Calculated properties

* intermetallic Co2PtNi (I4/mmm), -2% biaxial strain in the (100) plane: HISS (remark: doubtful: the run may have ended in a false, metastable or unconverged electronic or spin state) magnetization M 1.4 Bohr magnetons per atom